Computed values

a-InGaZnO4 obtained at a quenching rate of 3 K ps⁻¹, O atom (bonded to 2 In, 1 Ga and 1 Zn; 2.66 Å from the defect) at interstitial H (charge -1; as H on metal; nearest metals Ga at 1.6 Å, Zn at 1.8 Å, Zn at 2.5 Å, Ga at 2.6 Å and Zn at 2.7 Å) by r2SCAN (remark: not checked against measurements; a learned potential made the glass; usually not the lowest form at this charge; without the cell's charged background, about 0.2 eV higher per unit of positive charge; with the core hole its sign may differ) -> ΔE_B(O 1s, initial state) with respect to the pristine-film O average 0.12 eV, initial-state ΔBE(O 1s) vs. the same atom without the defect 0.01 eV
additional lithium atom in the amorphous SiO2 matrix, charge state q = +1, arithmetic mean over cells by r2SCAN (remark: a learned potential made the glass) -> Q_Bader(Li) at the saddle point of the migration path 0.93 e, net spin moment at the transition state of migration 0 μB, distance from Li to its nearest atom at the transition state of migration 1.98 Å, host strain energy at the saddle point of the hop 0.60 eV
amorphous Al2O3 with 7.2 OH per nm², reaction O-H* + PH2(tBu) → O-PH2* + isobutane (PH2(tBu) = (tert-butyl)phosphine), 1.11 nm² cell by r2SCAN+rVV10 (remark: one patch of a glass that a learned potential made; other bonds change too; the slab has a lower form) -> partial charge of the reacting O atom at the transition state from Bader analysis -1.46 e, partial charge of the reacting H atom at the transition state from Bader analysis 0.58 e, partial charge of the reacting P atom at the transition state from Bader analysis 1.53 e, partial charge of the reacting C atom at the transition state from Bader analysis -0.20 e
wurtzite AlN with 25% Sc on the cation sublattice, single-domain (0001) epitaxial film, +3% biaxial strain, alloy modeled by one Al36Sc12N48 SQS by r2SCAN (remark: not checked against measurements) -> e33 piezoelectric coefficient 3.11 C/m², e31 piezoelectric coefficient -0.59 C/m², e15 piezoelectric coefficient -0.07 C/m², substrate-clamped piezoelectric coefficient (e31,f) -2.71 C/m²
a bilayer of α-In2Se3 (fourfold side up) on α-In2Se3 (fourfold side down) sliding from AbBcA BaCcB to AbBcA CbAaC stacking, at +1% biaxial strain, sites lettered from the bottom, anions in capitals by HSE06-D3(BJ) on r2SCAN+rVV10 geometries (remark: not checked against measurements) -> electrostatic potential step change (top − bottom, in vacuum) -24.2 mV, switchable 2D polarisation (half the magnitude of the change in vertical dipole per unit area) 0.107 pC/m
system of one Cl2 molecule and an unsupported graphene layer with a benzene-like C6 unit cut out and each of the 6 rim atoms functionalized with one H, in the van der Waals well by r2SCAN+rVV10 (remark: the molecule can also react with the sheet) -> center-of-mass distance from the midplane of the sheet 2.74 Å, lateral COM distance from the defect centre 0.20 Å, acute angle between the molecule's axis and the sheet's normal 56 degrees, molecular Bader charge -0.06 e, minimum molecule–sheet distance d(Cl_mol–C_sheet) 3.03 Å, minimum molecule–sheet distance d(Cl_mol–H_sheet) 2.68 Å
the gas-phase reaction GeMe3(NHEt) → GeHMe3 + HN=CHMe by r2SCAN-D4//PBE0-D3(BJ) (remark: not checked against measurements) -> ΔH_298K for the reaction 98.0 kJ mol⁻¹
aqueous complexation of [Fe(H2O)6]³⁺ with the dianion C4H5NO4²⁻ yielding [Fe(C4H5NO4)(H2O)3]⁺ plus 3 H2O, ligand, in any protonation state: L-aspartate by r2SCAN-D4/SMD//B3LYP-D4 with 12 explicit outer waters (remark: the same calculation in ωB97M-V/SMD missed its lab check; the method's mean absolute error on like measurements is 1.9 log units) -> log10 K_assoc at T = 25 °C 15.8
surface reaction CCHCHCHC(a) → CHCHCHC(a) + C(a) over Al-terminated CuAl2(001) (θ phase) by harmonic transition-state theory on rev-vdW-DF2 (remark: this method missed its lab check on barriers) -> log10 k_fwd (s⁻¹) at 200 °C -1.3, log10 k_fwd (s⁻¹) at 300 °C 1.1, log10 k_fwd (s⁻¹) at 400 °C 2.9, log₁₀(k_−1/s⁻¹), reverse step, per site with θ = 1 for each reacting adsorbate, T = 300 °C 6.8
clean Si(001)-2×1, reaction Si2Cl6(g) → Si2Cl5* + Cl* (dissociative adsorption; the two halves go to the two atoms of one dimer) at whichever two nearby dimer atoms give the lowest path (bare Si and bare Si), 2.36 nm² cell by RPBE//r2SCAN+rVV10 (remark: r2SCAN+rVV10 missed its lab check on barriers; a lower path may exist) -> E_a from the adsorbed state 0.02 eV, ΔE‡ measured from the infinitely separated reactants 0.54 eV, reverse activation energy 1.94 eV, overall reaction barrier, maximum energy rise from any state to a subsequent state 0.54 eV
gas-phase dissociative electron attachment e⁻ + GeH(OMe)2 → GeH(OMe)⁻ + OCH3 by B2GP-PLYP-D3(BJ)//ωB97X-D3(BJ) (remark: not checked against measurements) -> thermochemical threshold E_th(0 K) 1.63 eV
manganese at the coincidence-lattice interface between the (111) face of Cu and the (0001) face of Ti, 0.66 nm² of interface per solute atom, supercell with 4:3 surface cells, rotation angle 30°, in-plane strains in Ti of -0.6% and -0.6% by r2SCAN (remark: this method missed its lab check; an idealized interface, with no sites tried inside the Ti; the conductor would break within itself first) -> Rice-Wang embrittlement energy per solute atom, signed negative for embrittlers and positive for cohesion enhancers, solute ending up on the Cu fracture surface -0.14 eV, ΔW_sep (solute on the Cu fracture surface) -0.03 J/m²
Q³ α-cristobalite SiO2(101) surface (4.9 SiOH nm⁻²), band of the antisymmetric C-H stretch of CH3 bonded to In (4 modes per cell) at the reacting site after the step O-H* + InMe3 → O-InMe2* + CH4, cell covering 1.6 square nanometres by PBEsol (remark: not checked against measurements; the product may have lower forms; rough, from few k-points) -> integrated IR absorption intensity per cell, summed over both in-plane polarisations 7.1 km/mol
AsGa by HSE06 (as a correction to r2SCAN forces) -> cell length a 5.667 Å; vs measured: a = 5.646 Å
Al2SiO5 in the amorphous state, reaction Al-O + H2O → Al-OH + H-O of one molecule with one Al-O bond, at one 1.7 Å bond selected for low transition-state and product energies, attacked Al coordinated by 4 O, leaving O by 2 Al, Al–O–Al angle 126° by r2SCAN+rVV10 (remark: a learned potential made the glass; other bonds change too) -> ZPE correction to the energy of the reactant complex (relative to the isolated molecule and pristine glass) 0.10 eV
zircon-type HfO4Si, point defect B_Si, charge +1, spin 1, about C2v symmetry, nucleus: B with 4 O at 1.41 to 1.55 Å, part of the defect, 1.55 Å from the atom with the most spin by r2SCAN on HSE06 geometries (remark: a lower, rearranged state exists) -> ¹¹B nuclear quadrupole coupling eQV_zz/h -1.26 MHz, Voronoi spin population of the atom -0.032 electrons